Computed values

Q: What does r²SCAN+rVV10 give for a surface Zn atom (bonded to 4 O; 1.3 Å below the adsorbate-free surface's top heavy atom; one of 4 alike) beside intact adsorbed SiF4 on hydroxylated w-ZnO(0001) with a bridging OH coverage of 5.6 nm⁻² (adsorbate coverage of 0.92 per nm²) (remark: the slab has an unscreened polarization field; a bond of the surface opens)?
A: The length of the shortest zinc–oxygen bond is 1.94 angstrom and the largest bonded Zn–O distance is 2.09 angstrom.